Within scalar-relativistic MP2, a pair of neutral C and Hg atoms in vacuum (lowest electronic state found, head-on collision, by centre-of-mass energy) (remark: not checked against measurements) is found to have a distance of closest approach (at 1 eV) of 1.683 Å, a distance of closest approach (at 3 eV) of 1.548 Å, a distance of closest approach (at 10 eV) of 1.345 Å, a distance of closest approach (at 30 eV) of 1.125 Å, a distance of closest approach (at 100 eV) of 0.876 Å and a distance of closest approach (at 300 eV) of 0.667 Å. Within scalar-relativistic PBE0, a pair of neutral N and I atoms in vacuum (lowest electronic state found, head-on collision, by centre-of-mass energy) (remark: not checked against measurements) is found to have a distance of closest approach (at 1 eV) of 1.556 Å, a distance of closest approach (at 3 eV) of 1.486 Å, a distance of closest approach (at 10 eV) of 1.345 Å, a distance of closest approach (at 30 eV) of 1.163 Å, a distance of closest approach (at 100 eV) of 0.921 Å and a distance of closest approach (at 300 eV) of 0.676 Å. a pair of neutral As and Ta atoms in vacuum (lowest electronic state found, head-on collision, by centre-of-mass energy) was studied in scalar-relativistic Hartree-Fock (remark: not checked against measurements), where its distance of closest approach (at 300 eV) equals 0.900 Å, its distance of closest approach (at 1000 eV) equals 0.667 Å and its distance of closest approach (at 3000 eV) equals 0.4922 Å. Within scalar-relativistic CCSD(T), an isolated pair of neutral Mo and Os atoms (lowest electronic state found, head-on collision, by centre-of-mass energy) (remark: not checked against measurements; less sure, as one determinant describes the pair poorly) is found to have a distance of closest approach (at 300 eV) of 0.945 Å. a pair of neutral Ge and Pd atoms in vacuum (lowest electronic state found, head-on collision, by centre-of-mass energy) was studied in scalar-relativistic LDA (remark: not checked against measurements), where its distance of closest approach (at 1 eV) equals 1.679 Å, its distance of closest approach (at 3 eV) equals 1.626 Å, its distance of closest approach (at 10 eV) equals 1.502 Å, its distance of closest approach (at 30 eV) equals 1.327 Å, its distance of closest approach (at 100 eV) equals 1.096 Å and its distance of closest approach (at 300 eV) equals 0.865 Å. Within scalar-relativistic MP2, an isolated pair of neutral Co and Pb atoms (lowest electronic state found, head-on collision, by centre-of-mass energy) (remark: not checked against measurements; lacks spin-orbit coupling, which matters here; less sure, as one determinant describes the pair poorly; far from CCSD(T), as second order isn't enough) is found to have a distance of closest approach (at 1 eV) of 1.748 Å, a distance of closest approach (at 3 eV) of 1.687 Å and a distance of closest approach (at 30 eV) of 1.386 Å. Within scalar-relativistic MP2, a pair of neutral La and Ta atoms in vacuum (lowest electronic state found, head-on collision, by centre-of-mass energy) (remark: not checked against measurements; lacks spin-orbit coupling, which matters here; far from CCSD(T), as second order isn't enough) is found to have a distance of closest approach (at 1 eV) of 1.883 Å, a distance of closest approach (at 3 eV) of 1.822 Å, a distance of closest approach (at 10 eV) of 1.688 Å and a distance of closest approach (at 30 eV) of 1.504 Å. Within scalar-relativistic MP2, a pair of neutral Ta and Tl atoms in vacuum (lowest electronic state found, head-on collision, by centre-of-mass energy) (remark: not checked against measurements) is found to have a distance of closest approach (at 300 eV) of 1.021 Å. a pair of neutral K and Au atoms in vacuum (lowest electronic state found, head-on collision, by centre-of-mass energy) was studied in scalar-relativistic Hartree-Fock (remark: not checked against measurements), where its distance of closest approach (at 1 eV) equals 2.210 Å, its distance of closest approach (at 3 eV) equals 2.010 Å, its distance of closest approach (at 10 eV) equals 1.704 Å, its distance of closest approach (at 30 eV) equals 1.412 Å, its distance of closest approach (at 100 eV) equals 1.109 Å and its distance of closest approach (at 300 eV) equals 0.862 Å. Within scalar-relativistic ωB97M-V, an isolated pair of neutral Be and Ne atoms (lowest electronic state found, head-on collision, by centre-of-mass energy) (remark: not checked against measurements) is found to have a distance of closest approach (at 1 eV) of 1.735 Å, a distance of closest approach (at 3 eV) of 1.270 Å, a distance of closest approach (at 10 eV) of 0.984 Å, a distance of closest approach (at 30 eV) of 0.777 Å, a distance of closest approach (at 100 eV) of 0.565 Å and a distance of closest approach (at 300 eV) of 0.3635 Å. a pair of neutral Na and Rh atoms in vacuum (lowest electronic state found, head-on collision, by centre-of-mass energy) was studied in scalar-relativistic ωB97M-V (remark: not checked against measurements), where its distance of closest approach (at 1 eV) equals 1.895 Å, its distance of closest approach (at 3 eV) equals 1.716 Å, its distance of closest approach (at 10 eV) equals 1.452 Å, its distance of closest approach (at 30 eV) equals 1.214 Å, its distance of closest approach (at 100 eV) equals 0.954 Å and its distance of closest approach (at 300 eV) equals 0.713 Å. a pair of neutral Ca and Ir atoms in vacuum (lowest electronic state found, head-on collision, by centre-of-mass energy) was studied in scalar-relativistic LDA (remark: not checked against measurements), where its distance of closest approach (at 300 eV) equals 0.843 Å, its distance of closest approach (at 1000 eV) equals 0.621 Å and its distance of closest approach (at 3000 eV) equals 0.4415 Å. a pair of neutral H and W atoms in vacuum (lowest electronic state found, head-on collision, by centre-of-mass energy) was studied in scalar-relativistic Hartree-Fock (remark: not checked against measurements; lacks spin-orbit coupling, which matters here), where its distance of closest approach (at 1 eV) equals 1.278 Å, its distance of closest approach (at 3 eV) equals 1.179 Å, its distance of closest approach (at 10 eV) equals 0.993 Å, its distance of closest approach (at 30 eV) equals 0.776 Å and its distance of closest approach (at 100 eV) equals 0.547 Å. a pair of neutral Rh and Tl atoms in vacuum (lowest electronic state found, head-on collision, by centre-of-mass energy) was studied in scalar-relativistic Hartree-Fock (remark: not checked against measurements), where its distance of closest approach (at 1000 eV) equals 0.751 Å and its distance of closest approach (at 3000 eV) equals 0.551 Å. Within scalar-relativistic ωB97M-V, a pair of neutral Si and Ir atoms in vacuum (lowest electronic state found, head-on collision, by centre-of-mass energy) (remark: not checked against measurements; lacks spin-orbit coupling, which matters here) is found to have a distance of closest approach (at 1 eV) of 1.618 Å, a distance of closest approach (at 3 eV) of 1.566 Å, a distance of closest approach (at 10 eV) of 1.445 Å, a distance of closest approach (at 30 eV) of 1.269 Å, a distance of closest approach (at 100 eV) of 1.032 Å and a distance of closest approach (at 300 eV) of 0.804 Å. a pair of neutral He and Hg atoms in vacuum (lowest electronic state found, head-on collision, by centre-of-mass energy) was studied in scalar-relativistic r2SCAN (remark: not checked against measurements), where its distance of closest approach (at 1 eV) equals 1.966 Å, its distance of closest approach (at 3 eV) equals 1.606 Å, its distance of closest approach (at 10 eV) equals 1.246 Å, its distance of closest approach (at 30 eV) equals 0.962 Å, its distance of closest approach (at 100 eV) equals 0.690 Å and its distance of closest approach (at 300 eV) equals 0.4865 Å. an isolated pair of neutral Rb and Nb atoms (lowest electronic state found, head-on collision, by centre-of-mass energy) was studied in scalar-relativistic ωB97M-V (remark: not checked against measurements), where its distance of closest approach (at 1 eV) equals 2.268 Å, its distance of closest approach (at 3 eV) equals 2.028 Å, its distance of closest approach (at 10 eV) equals 1.748 Å, its distance of closest approach (at 30 eV) equals 1.476 Å, its distance of closest approach (at 100 eV) equals 1.173 Å and its distance of closest approach (at 300 eV) equals 0.906 Å. Within scalar-relativistic MP2, a pair of neutral Li and Ni atoms in vacuum (lowest electronic state found, head-on collision, by centre-of-mass energy) (remark: not checked against measurements) is found to have a distance of closest approach (at 1 eV) of 1.463 Å, a distance of closest approach (at 30 eV) of 0.817 Å, a distance of closest approach (at 100 eV) of 0.605 Å, a distance of closest approach (at 300 eV) of 0.4173 Å, a distance of closest approach (at 1000 eV) of 0.2612 Å and a distance of closest approach (at 3000 eV) of 0.1532 Å. a pair of neutral Cd and Re atoms in vacuum (lowest electronic state found, head-on collision, by centre-of-mass energy) was studied in scalar-relativistic ωB97M-V (remark: not checked against measurements), where its distance of closest approach (at 300 eV) equals 0.976 Å, its distance of closest approach (at 1000 eV) equals 0.738 Å and its distance of closest approach (at 3000 eV) equals 0.543 Å. a pair of neutral B and Cs atoms in vacuum (lowest electronic state found, head-on collision, by centre-of-mass energy) was studied in scalar-relativistic LDA (remark: not checked against measurements), where its distance of closest approach (at 3000 eV) equals 0.2597 Å. an isolated pair of neutral Sb and Ba atoms (lowest electronic state found, head-on collision, by centre-of-mass energy) was studied in scalar-relativistic CCSD(T) (remark: not checked against measurements), where its distance of closest approach (at 1 eV) equals 2.385 Å, its distance of closest approach (at 3 eV) equals 2.228 Å, its distance of closest approach (at 10 eV) equals 1.964 Å, its distance of closest approach (at 30 eV) equals 1.663 Å, its distance of closest approach (at 100 eV) equals 1.319 Å and its distance of closest approach (at 300 eV) equals 1.024 Å. Within scalar-relativistic Hartree-Fock, an isolated pair of neutral As and Cd atoms (lowest electronic state found, head-on collision, by centre-of-mass energy) (remark: not checked against measurements) is found to have a distance of closest approach (at 1000 eV) of 0.645 Å and a distance of closest approach (at 3000 eV) of 0.4625 Å. Within scalar-relativistic LDA, an isolated pair of neutral Ba and Hg atoms (lowest electronic state found, head-on collision, by centre-of-mass energy) (remark: not checked against measurements) is found to have a distance of closest approach (at 1000 eV) of 0.783 Å and a distance of closest approach (at 3000 eV) of 0.577 Å. an isolated pair of neutral Ru and I atoms (lowest electronic state found, head-on collision, by centre-of-mass energy) was studied in scalar-relativistic LDA (remark: not checked against measurements), where its distance of closest approach (at 1 eV) equals 1.885 Å, its distance of closest approach (at 3 eV) equals 1.822 Å, its distance of closest approach (at 10 eV) equals 1.679 Å, its distance of closest approach (at 30 eV) equals 1.481 Å, its distance of closest approach (at 100 eV) equals 1.221 Å and its distance of closest approach (at 300 eV) equals 0.968 Å.